{"compound": "Zn2Si2As3Sb", "space_group": "C2", "system": "Sn substituting for Sb, 1 in 4", "method": "r²SCAN", "remark": "doubtful", "net spin magnetisation per cell [μ_B]": 0.219, "maximum local spin moment [μ_B]": 0.057}